Within MACE-MPA-0 (machine-learned potential), Sc2ZrS4 (space group Cmmm) is found to have an E_form of -1.8 eV per atom.
Hf6ZrTiPd4 (space group I4mm) was studied in HSE06 hybrid DFT, where its E_form equals -0.6 eV per atom.
In6NP2As3 (space group P3m1) was studied in optPBE-vdW, where its E_form equals -0.1 eV per atom.
Ba2SrIn (space group P4/mmm) was studied in PET-OMat-S (machine-learned potential), where its E_form equals -0.2 eV per atom.
LuScSe2 (space group R3m) was studied in PET-MAD-S 1.6 (machine-learned potential), where its E_form equals -1.8 eV per atom.
In3Ga2Al2As7 (space group I-4m2) was studied in DFT-LDA, where its E_form equals -0.3 eV per atom.
Within r2SCAN meta-GGA, Mg3ZnSe3Te (space group Pm) is found to have an E_form of -1.2 eV per atom.
Within SevenNet-0 (machine-learned potential), NbV2 (space group Fd-3m) is found to have an E_form of -0.1 eV per atom.
Within MS0, ThTeF2 (space group Pmmn) is found to have an E_form of -3.0 eV per atom.
Within DFT-LDA, copper tantalum sulfide (space group P-43m) is found to have an E_form of -0.6 eV per atom.
TiGe (space group P213) was studied in DFT (PBEsol), where its E_form equals -0.5 eV per atom.
Within HSE06 hybrid DFT, W3In (space group Pm-3n) is found to have an E_form of 0.4 eV per atom.
CsCdP (space group P-6m2) was studied in PBEsol+D3(BJ), where its E_form equals -0.3 eV per atom.
Within MACE-MPA-0 (machine-learned potential), AgScSO5 (space group C2/c) is found to have an E_form of -1.9 eV per atom.
SrCa2Zn (space group P4/mmm) was studied in DFT-LDA, where its E_form equals -0.1 eV per atom.
HfAlSe (space group P4/nmm) was studied in HSE06 hybrid DFT, where its E_form equals -0.9 eV per atom.
Within HSE06 hybrid DFT, La2CuGaAl6 (space group P4mm) is found to have an E_form of -0.5 eV per atom.
Within r²SCAN+SOC, Sn7Si (space group R3m) is found to have an E_form of 0.1 eV per atom.
Mo2S3Te (space group Pm) was studied in optB88-vdW (remark: doubtful: it includes the strain energy of another functional's geometry), where its E_form equals -0.8 eV per atom.
Within MACE-MPA-0 (machine-learned potential), Pd2Pt2Al (space group C2/m) is found to have an E_form of -0.5 eV per atom.
Within r2SCAN meta-GGA, SrCuIn2Ge (space group I4mm) is found to have an E_form of -0.4 eV per atom.
Within r2SCAN meta-GGA, MgLa2ZrO6 (space group R-3) is found to have an E_form of -3.6 eV per atom.
NaGaGeO4 (space group I-4) was studied in RPA@r²SCAN, where its E_form equals -2.0 eV per atom.
Within OFR2, ScPdAg (space group P63/mmc) (remark: doubtful: it includes the strain energy of another functional's geometry) is found to have an E_form of -0.6 eV per atom.